compound & system & method & remark & ε(0/-) − Ev [eV] & Ec − ε(0/-) [eV] \\
\hline
baddeleyite-type HfO2 & nitrogen in an interstitial position adjacent to hydrogen in an interstitial position, net spin 0 μB at charge 0 and 1 μB at charge -1 & r2SCAN & one charge is never the lowest (negative U); this method missed its lab check & 2.89 & 1.70 \\